Calculated properties

Calculations on CrAu5 (Cmmm) with PBEsol yield a mean density of states in a window of roughly ±0.4 eV centred on E_F of 0.421 states/eV per atom and a highest spin magnetic moment among all atomic sites of 3.647 μ_B. With WC, we obtain for the point defect Na_Si in C40 TaSi2 (P6422, hexagonal) (doped with 16.7% sodium) a mean density of states in a window of roughly ±0.4 eV centred on E_F of 0.476 states/eV per atom. With LDA, we obtain for a neutral Cr-on-Sc antisite in Sc2IrCrO8 (Cmmm) (24-atom cell) a mean density of states in a window of roughly ±0.4 eV centred on E_F of 0.577 states/eV per atom, an electron spin polarization in an energy window around E_F of 27.60 %, a total spin magnetic moment of the cell of 3.925 μ_B and a highest spin magnetic moment among all atomic sites of 1.681 μ_B. With SevenNet-l3i5 (machine-learned potential), we obtain for ordered NiGe0.25Si0.75(010) (Pmn21, orthorhombic) (d_slab = 10.4 Å) a specific surface energy of 2.0 J m⁻². With SevenNet-0+D3(BJ) (machine-learned potential), we obtain for ordered GaSe0.625S0.375 (P3m1, trigonal) an incompressibility of 28 GPa. Calculations on the point defect C_S in Sc4NS (C2/m, monoclinic) (1 in every 6 substituted) with HSE06 yield an energy of substitution of 2.1 eV. Calculations on InAl4As2Sb3 (Cm) with HSE06 yield a theoretical band gap of 1.5 eV. Calculations on a freestanding sheet of Th2S2SeH2 (R-3m, rhombohedral) (2 layers thick) with r²SCAN+D3(BJ) yield an electron effective mass of 0.68 mₑ. With r²SCAN, we obtain for a neutral Ni vacancy in MnFe4Co2Ni (I4/mmm) (32-atom cell, from the pure elements) an E_form of 1.8 eV. With PBEsol+DMFT, we obtain for the point defect Ni_Co (11-fold site) in MnCo6P4 (P-6m2, hexagonal) (doped with 16.7% nickel) a largest persistent d-electron local moment in the paramagnet of 3.432 μ_B and a largest equal-time local magnetic moment of any d shell of 3.601 μ_B. Calculations on CsLiTlBi (R3m, rhombohedral) with optB88-vdW yield an electron effective mass of 0.26 mₑ. Calculations on the neutral point defect Va_O (site 2 of 3) in Y2ZrO5 (C2/c, monoclinic) (32 atoms per supercell, pure elements as reference) with optPBE-vdW (remark: doubtful: it includes the strain energy of another functional's geometry) yield an E_form of 7.0 eV. With r²SCAN+rVV10, we obtain for ordered HgS0.5Se0.5(110) (I-42d, tetragonal) (d_slab = 8.5 Å) an electron affinity of 4.8 eV. With HSE06, we obtain for the (110) surface of SnS2 (I-42d) (10.1 Å film) a ⟨d_NN⟩ of 2.344 Å, a film thickness t from the outermost nuclear positions of 10.33 Å and a closest atom–atom distance of 2.199 Å. With SevenNet-0 (machine-learned potential), we obtain for LaY5Ir2O14 (C2/m, monoclinic) an incompressibility of 140 GPa. With PBEsol, we obtain for the neutral point defect Nb_Sc in ScNbSi (P4/nmm, tetragonal) (cell size N_atoms = 24) (remark: doubtful: the average over energy may be far from the value at the Fermi level itself, and can even change the other way) a mean density of states in a window of roughly ±0.4 eV centred on E_F of 0.731 states/eV per atom. With PET-OMat-S (machine-learned potential), we obtain for the point defect Co_Rh in Li3RhH4 (Cmcm, orthorhombic) (1 in every 8 substituted) an energy of substitution of 1.1 eV. Calculations on the neutral point defect Va_O (site 8 of 8) in NbV3O8 (Pm, monoclinic) (cell size N_atoms = 24) with HSE06 yield a mean density of states in a window of roughly ±0.4 eV centred on E_F of 0.029 states/eV per atom, an electron spin polarization in an energy window around E_F of 98.94 %, a total spin magnetic moment of the cell of 8 μ_B and a highest spin magnetic moment among all atomic sites of 1.470 μ_B. With PET-OMat-S (machine-learned potential), we obtain for TiAgIn(100) (C2/m, monoclinic) (d_slab = 14.3 Å) a specific surface energy of 1.1 J m⁻². Calculations on the neutral point defect Ar_i in ScZr4Se8 (R-3m, rhombohedral) (cell size N_atoms = 26) with HSEsol yield a mean density of states in a window of roughly ±0.4 eV centred on E_F of 0.330 states/eV per atom. Calculations on the point defect Zr_La in La3HfSb5 (P63/mcm, hexagonal) (1 in every 12 substituted) with HSE06 (remark: doubtful: it includes the strain energy of another functional's geometry) yield an energy of substitution of 2.2 eV. Calculations on Y4SbAsSe2 (P2/m, monoclinic) with MS0 yield a mean density of states in a window of roughly ±0.4 eV centred on E_F of 0.350 states/eV per atom. Calculations on Ba6PN2 (C2/m, monoclinic) with PBEsol (remark: doubtful: it relaxed to a cell whose proportions differ from the given one's by over 8%) yield a heat of formation of -0.6 eV atom⁻¹. Calculations on the point defect Fe_Cr in MgCrF6 (R-3, rhombohedral) (1 in every 4 substituted) with HSE06 (remark: doubtful: the run may have ended in a false, metastable or unconverged electronic or spin state) yield a theoretical largest energy gap near the Fermi level of 2.913 eV, a theoretical E_LUMO − E_HOMO of 2.913 eV, a total spin magnetic moment of the cell of 8 μ_B and a highest spin magnetic moment among all atomic sites of 2.005 μ_B.